Calculated properties

Task: estimate the r2SCAN+rVV10 result for a freestanding (110)-oriented tetragonal HfO2 (P42/nmc) thin film with a thickness of 2 cation layers (indexed using lattice constants 3.6 × 3.6 × 5.2 Å, uncoated, variable-cell relaxation in plane, as-cut area basis) (remark: not checked against measurements; the film left that phase as it relaxed, and what it became depends on the search).
Answer: effective coordination number in cation layer 1 (counted from the surface, mean of both faces) 4.9